Computed values

Q: What does HSE06 hybrid DFT give for Nb5Ta2 (R-3m)?
A: The calculated band gap is 0.00 eV.

Task: estimate the r2SCAN meta-GGA result for Cd4Zn2Se5Te (P3m1, no. 156) (P = 2 GPa).
Answer: calculated band gap 0.35 eV